Calculated properties

Compound, Symmetry, Case, Method, Electronic density of states near the Fermi level (within about 0.2 eV) [states/eV per atom]
Pd₂Nb(110) slab, I4/mmm, 4.7 Å film, r²SCAN+rVV10, 0.860
Cu₂Ni₂Ru(101̄1) slab, R3̄m, 4.4 Å film, r2SCAN meta-GGA, 1.270
Ta₃Hf₂, -, "slab cut parallel to the (001) plane, about 9 Å thick ({433} on the underlying cubic axes)", r2SCAN meta-GGA, 1.076
V8Au, I4/mmm, "(110) surface, 6.3 Å film", rev-vdW-DF2, 1.722